borophosphosilicate glass with three B and two P to 14 Si (modelled as Si28B6P4O75), reaction Si-O + H2O → Si-OH + H-O of one molecule with one Si-O bond, at one 1.64 Å bond picked as typical, with the attacked Si bonded to 4 O, and the leaving O to 2 Si at an angle of 128° to the bond; r2SCAN+rVV10 (remark: not checked against measurements; the glass is a bond-switching model); insertion energy of the intact molecule from the gas phase to a site beside the bond in the empty glass: -0.52 eV
SiOCH model surface of methylated a-SiO2 (2.8 Si-CH3/nm², 1.4 OH/nm²), inhibitor layer of benzoic acid (bound by PhCOOH + OH* → C7H5O2* + H2O), 1.45 nm² supercell; rev-vdW-DF2//r2SCAN+rVV10 (remark: r2SCAN+rVV10 missed its lab check on layers' densities and losses; another form might fill its gaps; one patch of a glass that a learned potential made; the slab may have a lower form; this layer may not form); reaction energy per added molecule from 0 to 0.7 per nm²: -0.04 eV; reaction energy per added molecule from 0.7 to 1.4 per nm²: 0.96 eV
elemental tantalum [Im-3m, #229], stretched along [221], otherwise unconstrained; r2SCAN (remark: past the first instability in r2SCAN); lowest normal-mode frequency of a small supercell at tensile strain ε = 22.5% (centre-of-mass translations omitted, negative for an unstable mode): -0.55 THz; lowest normal-mode frequency of a small supercell at tensile strain ε = 25% (centre-of-mass translations omitted, negative for an unstable mode): -1.03 THz; lowest normal-mode frequency of a small supercell at tensile strain ε = 27.5% (centre-of-mass translations omitted, negative for an unstable mode): -1.30 THz
an O vacancy holding two H in amorphous In-Ga oxide (In:Ga = 1:2); r2SCAN (remark: a learned potential made the glass; not checked against measurements; the RPA puts such levels lower in energy); standard deviation of the (+2/0) charge transition level over sites: 0.27 eV; site-to-site variation (standard deviation) of the +2/0 level, after any energetically favourable hop at each charge: 0.22 eV
ZrSiO4 [I41/amd], P migration by the interstitial mechanism, path: the lowest for long-range travel along one line, charge -1; r2SCAN (remark: not checked against measurements); activation energy for migration: 0.84 eV
Si(100)-(2×1) with the dangling bond of every dimer atom saturated by one Cl, surface Cl atom (bonded to Si; 1.1 Å below the adsorbate-free surface's top heavy atom) beside intact adsorbed 1,3-dimethylimidazol-2-ylidene, surface coverage 0.85 nm⁻²; r2SCAN ΔSCF on r2SCAN+rVV10 geometries (remark: a bond of the surface opens); chlorine 2p3/2 ionisation energy referred to the adsorbate-free surface's vacuum level after calibration against a single measured line: 202.84 eV
BCl3(ads) on Mo(321); RPBE//rev-vdW-DF2 (remark: the same calculation in rev-vdW-DF2 missed its lab check on binding energies; some starts fell apart, so it may be short-lived); ΔG of adsorption at 200 °C and a pressure of 10 Pa, harmonic adsorbate model: -0.07 eV; ΔG of adsorption at 300 °C and a pressure of 10 Pa, harmonic adsorbate model: 0.17 eV; ΔG of adsorption at 400 °C and a pressure of 10 Pa, harmonic adsorbate model: 0.41 eV
transition state 2 of the SiF3-NH2 + OH⁻ reaction in water (Si-N cleavage, silicon nitride cluster model), 3 further explicit waters, etchant at 1 mol/L, associative path; at this point: 2 H transfers; ωB97M-V/SMD//B3LYP-D4; WBI(Si–N_leaving): 0.85; central Si atomic charge (IAO): 1.97 e; partial charge on the leaving nitrogen from intrinsic atomic orbital analysis: -1.06 e
a-Ga-Zn-O (cation ratio Ga:Zn = 1:5), Zn atom (bonded to 4 O; 3.85 Å from the defect) at an O vacancy holding one H (charge -1; as H on metal; the missing O was bonded to 4 Zn; nearest metals Zn at 1.4 Å, Zn at 1.6 Å, Zn at 1.8 Å, Zn at 2.2 Å and Zn at 3.6 Å); r2SCAN (remark: such values missed their lab check; a learned potential made the glass; metals trap two of the electrons, and in HSE06 such forms are almost never as stable as charge +1; the sign means little, as η is near 1); C_Q(⁶⁷Zn): 34.9 MHz; ηQ: 0.96
pristine Al(111), surface Al atom (bonded to 7 Al, and to Cl and Hf of the adsorbate; 0.3 Å above the adsorbate-free surface's top heavy atom) beside intact adsorbed HfCl4, surface coverage 0.91 nm⁻²; r2SCAN on r2SCAN+rVV10 geometries; ground-state q_Bader(Al): 0.56 e; Bader charge of Al with the core hole (hole charge included): -0.66 e
AbC AbC stacking configuration of the parallel SnSe2-on-HfSe2 bilayer, stacking listed bottom to top, anions in uppercase, layers strained to a common in-plane lattice constant; HSE06 on r2SCAN+rVV10 geometries (remark: not checked against measurements); valence-band maximum (VBM) at Γ vs. vacuum above the slab: -6.228 eV; VBM weight on layer 1 from the bottom: 98 %; VBM weight on layer 2 from the bottom: 2 %; conduction band minimum at M relative to the top vacuum level: -5.060 eV; CBM weight on layer 1 from the bottom: 31 %; CBM weight on layer 2 from the bottom: 69 %
aluminum on titanium's site in a stack of monoclinic HfO2(010) sandwiched between TiN(001) electrodes, outermost electrode layer at interface 1, site coordinated by 5 N + 1 O, 9.4×10¹³ cm⁻²; HSE06 (remark: one site in one model; a hybrid's energy for a metal is a doubtful reference; not checked against measurements); formation energy at the electrode's Fermi level, against fcc Al and hcp Ti: 1.55 eV
bare Cu(111) as against amorphous SiO2 with 4.1 × 10¹⁴ OH/cm², initial uptake of tetrakis(tert-butoxo)hafnium after the inhibitor bis(dimethylamino)dimethylsilane (100 Pa; a layer with a one-molecule gap in each cell wherever it stays), p_precursor = 10 Pa; transition-state theory on r2SCAN+rVV10 (no better than guessing on published processes) (remark: this method missed its lab check on sticking probabilities; first steps on ideal surfaces, not a film's selectivity; one patch of a glass that a learned potential made; the slab has a lower form; this approach missed its lab check on selectivity; uptake on SiO2 may be too high); log10(R_Cu(111)/R_SiO2) for uptake at 150 °C: 4.0; log10(R_Cu(111)/R_SiO2) for uptake at 250 °C: 4.0
H interstitial near the amorphous HfO2/amorphous InGaZn4O7 interface, site in a-HfO2 at 2.7 Å from interface no. 1, bound to 1 O in the +1 state and to 1 Ga plus 1 Zn in the -1 state; r2SCAN (remark: one site in one model; one charge is only metastable; its depth differs with its charge; the same calculation in HSE06 missed its lab check); thermodynamic transition level ε(+1/-1) relative to the valence band maximum of amorphous InGaZn4O7: 2.54 eV
the reaction AlCl3F* → AlCl3* + F* on Al-terminated Al3Ta(110); harmonic transition-state theory on rev-vdW-DF2 (remark: this method missed its lab check on barriers); log10 of the forward rate constant in s⁻¹ at 200 °C: 9.4; log10 of the forward rate constant in s⁻¹ at 300 °C: 10.1; log10 of the forward rate constant in s⁻¹ at 400 °C: 10.5; log10 of the backward rate constant in site⁻¹ s⁻¹ at 300 °C and unit coverages: 10.7
β-phase Si3N4(0001) with surface group densities of 6.0 nm⁻² (NH2) and 6.0 nm⁻² (NH), reaction N-H* + SiMe3Cl → N-SiMe3* + HCl (first ligand exchange), 1.50 nm² surface cell; r2SCAN+rVV10; Si-N bond length of the newly formed bond in the product: 1.72 Å
wz-AlN:Mg,Ta with 33.3% Mg and 16.7% Ta as percentages of all cation sites, zero stress, one Al24Mg16Ta8N48 special quasirandom structure (SQS), single-domain; r2SCAN (remark: not checked against measurements; functionals disagree widely); e33 piezoelectric coefficient: 2.78 C/m²
O-vacancy defect near the interface of an amorphous Al2O3 film on amorphous SiO2, z = 3.0 Å into a-SiO2 (z = 0 at interface 2), bonding neighbors: 2 Si; TASK (remark: one site in one model; a metastable level in HSE06; not converged with the cell's size; the same calculation in HSE06 missed its lab check); thermodynamic transition level ε(+2/+1) relative to the valence band maximum of amorphous Al2O3: 1.67 eV
gaseous YCp⁺, doublet, cation of: (cyclopentadienyl)yttrium; ωB97X-D3(BJ); Hirshfeld charge on Y: 0.94 e; total Hirshfeld charge of the cyclopentadienyl group: 0.05 e; Hirshfeld ρs(Y): 0.89; Hirshfeld spin population of the cyclopentadienyl (Cp) group: 0.11
bimolecular gas-phase insertion step SiF2 + TaI5 → Ta(SiF2I)I4; PW6B95-D3(BJ)//ωB97X-D3(BJ) (remark: the same calculation in ωB97M-V missed its lab check on transition metals' reaction enthalpies; the bond is only partly broken in the product); molar reaction enthalpy ΔrH at T = 298 K: -130.2 kJ/mol
CO2 on Si-terminated tetragonal MoSi2(112) in the presence of preadsorbed oxygen (12.1 × 10¹⁴ atoms/cm²), surface cell area 1.24 nm²; rev-vdW-DF2 (remark: this method missed its lab check on clean surfaces; the surface itself rearranges; the layer has a lower arrangement that the search missed; may include a further rebuilding of the surface; it binds differently on the clean surface); weakening of adsorption relative to the clean surface (positive if weaker): 0.54 eV
alpha-diarsenic triselenide, Na interstitial defect, chemical potentials referenced to the elemental phases; rev-vdW-DF2 with HSE06 band edges (remark: a lower state may be missing; not checked against measurements); ΔHf (EF = E_VBM + Eg/2): -1.31 eV; energetically most favorable charge state, Fermi level halfway between VBM and CBM: 1 e
a-Ga-Zn-O (cation ratio Ga:Zn = 5:1), O atom (of a hydroxyl; neighbours Ga at 1.96 Å (which has 5 O), Ga at 1.98 Å (5 O); H at 0.969 Å; 0.97 Å from the defect) at interstitial H (charge -1; as a hydroxyl; nearest metals Ga at 2.3 Å, Ga at 2.4 Å, Ga at 2.4 Å, Ga at 2.9 Å and Ga at 3.0 Å); HSE06 on r2SCAN geometries (remark: such values missed their lab check; a learned potential made the glass; metals trap two of the electrons, and in HSE06 such forms are almost never as stable as charge +1; the sign means little, as η is near 1); ¹⁷O QCC (C_Q): 6.50 MHz; ηQ: 0.91
NiSi [Pnma], Ti on Ni's site; r2SCAN; QTAIM atomic charge q(Ti): 1.26 e; local magnetic moment on Ti: 0.0 μB; relaxation volume: 8.9 Å^3; closest Ti-Si contact: 2.41 Å; closest Ti-Ni contact: 2.56 Å